ordered BaMg0.5Zn1.5In2 (P-4m2, no. 115) | r²SCAN | quadrupole coupling size (Mg): 3.52 MHz | highest NQR line (Mg): 1.06 MHz
CsKTiSe3 (C2/m, no. 12) | r2SCAN+rVV10 | quadrupole coupling size (K): 1.54 MHz | highest NQR line (K): 0.785 MHz | field gradient Vzz (Ti): 4.62 ×10²¹ V/m² | field gradient's asymmetry (Ti): 0.27 | quadrupole coupling size (Ti): 27.6 MHz | highest NQR line (Ti): 5.87 MHz
Ti3V2As3 (P6_3/mcm, no. 193) | r²SCAN | quadrupole coupling size (V): 2.83 MHz | highest NQR line (V): 0.606 MHz | field gradient Vzz (As): 5.48 ×10²¹ V/m² | field gradient's asymmetry (As): 0.31 | quadrupole coupling size (As): 41.2 MHz | highest NQR line (As): 20.9 MHz
BiTiSe2 (P2/c, no. 13) | r²SCAN | quadrupole coupling size (Ti): 18.5 MHz | highest NQR line (Ti): 3.97 MHz | field gradient Vzz (Se): 11.2 ×10²¹ V/m² | field gradient's asymmetry (Se): 0.04
MnCu4Zn (P4/mmm, no. 123) | r²SCAN | quadrupole coupling size (Zn): 2.74 MHz | highest NQR line (Zn): 0.821 MHz
Hf2TiPt (P4/mmm, no. 123) | r²SCAN | quadrupole coupling size (Ti): 26.3 MHz | highest NQR line (Ti): 5.64 MHz
La2ScPt2 (P4/mbm, no. 127) | r²SCAN | quadrupole coupling size (Sc): 14.6 MHz | highest NQR line (Sc): 3.14 MHz
Ag2ZrIn (P4mm) | r²SCAN | quadrupole coupling size (In): 63.3 MHz | highest NQR line (In): 10.5 MHz